DFT (r2SCAN) gives As substituting for S (site 2 of 3) in a sheet of WMoS3Se (8.33% As) (remark: doubtful) a total spin magnetic moment of the cell of 0.000 Bohr magnetons and a maximum local spin moment of 0.000 Bohr magnetons.